With DFT (PBEsol), we obtain for WNb4 (space group No. 12) (remark: without LO-TO splitting) a highest Γ-point phonon frequency of 218 cm^-1.
With HSE06 hybrid DFT, we obtain for CoRh2Pt (space group I-4m2) (remark: doubtful: the result may have an error that comes from the set-up or the analysis; without LO-TO splitting) a highest Γ-point phonon frequency of 241 cm^-1.
With DFT (PBEsol), we obtain for AcHgO6I (space group P312) (remark: without LO-TO splitting) a highest Γ-point phonon frequency of 685 cm^-1.
Calculations on α-GeTe (space group No. 160) (-0.8% equibiaxial strain in (10-10)) with DFT (PBEsol) (remark: without LO-TO splitting) yield a highest Γ-point phonon frequency of 115 cm^-1. Experiment gives unstrained GeTe (rhombohedral, R3m) a highest zone-centre phonon of 122 cm⁻¹ (A1 mode, Raman).
Calculations on BaMn2Sn2 (space group No. 139) with DFT (PBEsol) (remark: doubtful: a reported test of magnetic order or of stability may not show what is said of it; without LO-TO splitting) yield a highest Γ-point phonon frequency of 213 cm^-1.
Calculations on SrAg2Se2 (space group P-3m1) (on the lattice of SrAg2S2) with HSE06 hybrid DFT (remark: without LO-TO splitting) yield a highest Γ-point phonon frequency of 184 cm^-1.
Calculations on Heusler TiCu2Al with DFT-LDA (remark: without LO-TO splitting) yield a highest Γ-point phonon frequency of 300 cm^-1.
With PBEsol+U, we obtain for NiSnF6 (space group No. 148) (at 2.5 GPa) (remark: without LO-TO splitting) a highest Γ-point phonon frequency of 571 cm^-1.
Calculations on HfNbVN3 (space group No. 8) with PET-OMAD-S (machine-learned potential) (remark: without LO-TO splitting) yield a highest Γ-point phonon frequency of 645 cm^-1.
With SevenNet-l3i5 (machine-learned potential), we obtain for Ca2ZrTiN4 (space group No. 99) (remark: without LO-TO splitting) a highest Γ-point phonon frequency of 815 cm^-1.
With r2SCAN meta-GGA, we obtain for MgHg3S4 (space group No. 215) (remark: without LO-TO splitting) a highest Γ-point phonon frequency of 330 cm^-1.
With DFT (PBEsol), we obtain for Cd2GeO4 (space group C2/m) (on the lattice of Cd2SnO4) (remark: without LO-TO splitting) a highest Γ-point phonon frequency of 613 cm^-1.
With r2SCAN meta-GGA, we obtain for Mg3Zr2 (space group No. 166) (+1% equibiaxial strain in (0001)) (remark: without LO-TO splitting) a highest Γ-point phonon frequency of 251 cm^-1.
With DFT (PBEsol), we obtain for Mg3Au2Cu (space group No. 65) (remark: without LO-TO splitting) a highest Γ-point phonon frequency of 285 cm^-1.
Calculations on Ba2As (space group No. 139) (-1.5% equibiaxial strain in (100)) with MACE-MPA-0 (machine-learned potential) (remark: without LO-TO splitting) yield a highest Γ-point phonon frequency of 126 cm^-1.
Calculations on MoPt2-type WPt2 (-2.25% axial strain in the [100] direction) with BLYP (remark: without LO-TO splitting) yield a highest Γ-point phonon frequency of 166 cm^-1.